Calculations on beryllium selenide(1 1 0) (F$\bar{4}$3m) (Be atom 0.54 Å beneath the outermost atom of a relaxed 1×1 slab, Be–Se-terminated on both sides, thickness 18.3 Å, interlayer spacing 1.83 Å at the cleavage plane) with r²SCAN yield an outward displacement from the ideal bulk position of -0.43 angstrom, a lateral atomic relaxation from the bulk-truncated position of 0.35 angstrom, a Bader effective charge Q of 1.62 e and a d$_{min}$(Be-Se) of 2.155 angstrom.